First-principles data

Crystal, Case, Functional, Remark, Em (hop into adjacent Cu vacancy) [eV]
La_Cu in a-Cu50Zr50, averaged over the different sites, r2SCAN meta-GGA, not checked against measurements; a learned potential made the glass; only 1 site gave a value; sites were chosen for an easy hop of the host's atom, 0.21